Simulation summary

Compound & Space group & Functional & Result \\
\hline
C$_{5}$H$_{9}$NO$_{6}$S & P$\bar{1}$ & r²SCAN+rVV10 & EFG V$_{zz}$ (N) 2.70 ×10²¹ V/m²; electric field gradient asymmetry η at the nitrogen nucleus 0.26; magnitude of e²qQ/h at the N site 1.33 MHz; N NQR frequency ν$_{NQR}$ (highest line) 1.09 MHz; EFG V$_{zz}$ (S) -24.9 ×10²¹ V/m²; electric field gradient asymmetry η at the sulfur nucleus 0.67 \\
YSc$_{3}$Hf & P$\bar{1}$ & r2SCAN meta-GGA & EFG V$_{zz}$ (Y) -5.71 ×10²¹ V/m²; electric field gradient asymmetry η at the yttrium nucleus 0.92; EFG V$_{zz}$ (Hf) 7.81 ×10²¹ V/m²; electric field gradient asymmetry η at the hafnium nucleus 0.73; magnitude of e²qQ/h at the Hf site 636 MHz; Hf NQR frequency ν$_{NQR}$ (highest line) 129 MHz \\
CsPrSiO$_{4}$ & P2$_{1}$/m & r2SCAN meta-GGA & EFG V$_{zz}$ (Cs) 7.75 ×10²¹ V/m²; electric field gradient asymmetry η at the cesium nucleus 0.13; magnitude of e²qQ/h at the Cs site 0.643 MHz; Cs NQR frequency ν$_{NQR}$ (highest line) 0.137 MHz; EFG V$_{zz}$ (Si) -1.86 ×10²¹ V/m²; electric field gradient asymmetry η at the silicon nucleus 0.26 \\
SrAu$_{6}$InSb$_{2}$ & Cmcm & r2SCAN meta-GGA & EFG V$_{zz}$ (Sr) 2.75 ×10²¹ V/m²; electric field gradient asymmetry η at the strontium nucleus 0.45; magnitude of e²qQ/h at the Sr site 20.3 MHz; Sr NQR frequency ν$_{NQR}$ (highest line) 3.33 MHz; EFG V$_{zz}$ (In) 20.4 ×10²¹ V/m²; electric field gradient asymmetry η at the indium nucleus 0.57 \\
Ba$_{3}$Ta$_{2}$MoO$_{9}$ & P$\bar{3}$m1 & r²SCAN+U & EFG V$_{zz}$ (Ta) 1.19 ×10²¹ V/m²; electric field gradient asymmetry η at the tantalum nucleus 0.00; magnitude of e²qQ/h at the Ta site 91.5 MHz; Ta NQR frequency ν$_{NQR}$ (highest line) 19.6 MHz; EFG V$_{zz}$ (Mo) -0.33 ×10²¹ V/m²; electric field gradient asymmetry η at the molybdenum nucleus 0.00 \\
Sr4Au3Bi & I4/mmm & r2SCAN meta-GGA & EFG V$_{zz}$ (Sr) 1.81 ×10²¹ V/m²; electric field gradient asymmetry η at the strontium nucleus 0.05; magnitude of e²qQ/h at the Sr site 13.4 MHz; Sr NQR frequency ν$_{NQR}$ (highest line) 2.23 MHz; EFG V$_{zz}$ (Bi) 8.56 ×10²¹ V/m²; electric field gradient asymmetry η at the bismuth nucleus 0.00 \\
K$_{2}$BiAuCl$_{6}$ & P1 & r²SCAN+rVV10 & EFG V$_{zz}$ (Bi) -6.72 ×10²¹ V/m²; electric field gradient asymmetry η at the bismuth nucleus 0.58; magnitude of e²qQ/h at the Bi site 68.6 MHz; Bi NQR frequency ν$_{NQR}$ (highest line) 11.1 MHz \\
Hf$_{2}$TaZn$_{6}$ & P6/mmm & r2SCAN meta-GGA & EFG V$_{zz}$ (Hf) -35.9 ×10²¹ V/m²; electric field gradient asymmetry η at the hafnium nucleus 0.00; magnitude of e²qQ/h at the Hf site 2921 MHz; Hf NQR frequency ν$_{NQR}$ (highest line) 626 MHz; EFG V$_{zz}$ (Ta) -39.0 ×10²¹ V/m²; electric field gradient asymmetry η at the tantalum nucleus 0.00 \\
Ba2MgMoO6 & Fm-3m & r2SCAN meta-GGA & EFG V$_{zz}$ (Ba) 0.00 ×10²¹ V/m²; EFG V$_{zz}$ (Mg) 0.00 ×10²¹ V/m²; EFG V$_{zz}$ (Mo) 0.00 ×10²¹ V/m²; EFG V$_{zz}$ (O) 1.32 ×10²¹ V/m²; electric field gradient asymmetry η at the oxygen nucleus 0.00; magnitude of e²qQ/h at the O site 0.817 MHz \\
AcScUO$_{6}$ & P$\bar{3}$1c & r2SCAN meta-GGA & EFG V$_{zz}$ (U) 33.4 ×10²¹ V/m²; electric field gradient asymmetry η at the uranium nucleus 0.00; EFG V$_{zz}$ (O) 0.97 ×10²¹ V/m²; electric field gradient asymmetry η at the oxygen nucleus 0.45; magnitude of e²qQ/h at the O site 0.600 MHz; O NQR frequency ν$_{NQR}$ (highest line) 0.173 MHz \\
AuCu3-type PuPt$_{3}$ & - & r2SCAN meta-GGA & EFG V$_{zz}$ (Pu) 0.00 ×10²¹ V/m² \\
V$_{4}$CrFe & C2/m & r2SCAN meta-GGA & EFG V$_{zz}$ (Cr) 2.41 ×10²¹ V/m²; electric field gradient asymmetry η at the chromium nucleus 0.14; magnitude of e²qQ/h at the Cr site 8.74 MHz; Cr NQR frequency ν$_{NQR}$ (highest line) 4.38 MHz; EFG V$_{zz}$ (Fe) 2.58 ×10²¹ V/m²; electric field gradient asymmetry η at the iron nucleus 0.03 \\